Simulation summary

PBEsol run on TiN (#225), close-packed step with a square microfacet (A-step) on the Ti termination of the (111) surface, unreconstructed single-layer step, vicinal (335) surface, terrace width 9.5 Å, most stable edge termination in PBEsol at mid-range chemical potentials, lowest-coordinated atom 3-fold N, excess of 1.3 N atoms per period relative to bulk plus terraces, for the 3-fold coordinated N atom (cutoff 2.53 Å) finished: displacement Δz from the ideal bulk site along the outward normal of the vicinal surface = -0.18 Å, mean bond-length relaxation (d − d_bulk)/d_bulk = -9.0 %
PBEsol run on Pt (Fm-3m), step along [010] on the (100) surface, unreconstructed, one layer high, from the vicinal (501) surface with terraces 9.8 Å wide, for the Pt atom with 11 neighbours within 3.32 Å finished: displacement Δz from the ideal bulk site along the outward normal of the vicinal surface = 0.08 Å, mean bond-length relaxation (d − d_bulk)/d_bulk = -0.1 %, mean energy of the filled d states (E_F set to zero) = -3.18 eV